First-principles data

monoclinic MoNaO12TaW2 [No. 15] by HSE06 => formation energy -2.23 eV per atom
tetragonal AlFe3Pt4 [No. 123] by r2SCAN => net magnetic moment 1.35 μB per atom
trigonal OReTc3 [No. 164], (0001)-oriented surface by r2SCAN => surface energy 0.04 J/m²
trigonal Be12C5MgN2 [No. 164] by r2SCAN+rVV10 => bulk modulus 203 GPa
monoclinic O17Ti9 [No. 12] by r2SCAN (remark: the magnetic order is undecided) => largest atomic moment 0.06 μB, magnetisation 0.01 T, size of the spin polarisation at Fermi level 17 %, lead of parallel spins over the best other order 0.0 meV per magnetic atom
tetragonal HfMgS4Zn [No. 91], (102)-oriented surface by r2SCAN+rVV10 => surface energy 0.84 J/m²
rhombohedral ordered Ta0.8Nb0.2Re [No. 166], (10-10)-oriented surface by r2SCAN => work function 4.10 eV
monoclinic PSeSi [No. 5], scheme: MBD, parts: layers by HSE06+TS (on r2SCAN+rVV10's structures) => exfoliation energy in HSE06+TS 15.4 meV/Å²
tetragonal In4K [No. 139], H_i defect by r2SCAN (remark: in a cell of 10 atoms) => binding energy of one added H atom -0.35 eV, volume that one added H atom takes up 10.6 Å³
orthorhombic Ga7Sn8Ti20 [No. 63], N_i defect by r2SCAN => binding energy of one added N atom 4.13 eV, volume that one added N atom takes up -1.2 Å³, change of the cell's net moment with one N atom added 0.00 μB
MgZn5O6 [P63cm] by the study of doping limits (r2SCAN, against HSE06's band edges) => n-type doping limit below the conduction-band bottom -1.63 eV, p-type doping limit above the valence-band top 0.19 eV
inverse spinel Fe2MgO4 [No. 91], (001)-oriented surface by the study of adsorption in HSE06 (starting from r2SCAN's structures) => adsorption energy of CH3 by HSE06 0.10 eV
tetragonal Ba6Ga2O9 [No. 87] by HSE06 => calculated least direct gap 4.28 eV, calculated band gap with spin-orbit coupling 4.25 eV
orthorhombic CuGe2N3 [No. 36] by r2SCAN => volume 11.2 Å³ per atom
cubic NiRu8Sb8Zn7 [No. 225] by r2SCAN+rVV10 => net magnetic moment 0.00 μB per atom
rhombohedral Ac3O6Tl [No. 148] by r2SCAN => volume 19.0 Å³ per atom